{"formula": "tetragonal Tl2SCl4IBr", "sg": "I4mm, #107", "case": "on the lattice of Cs2SCl4IBr", "xc": "TM", "calculated E_gap [eV]": 1.41}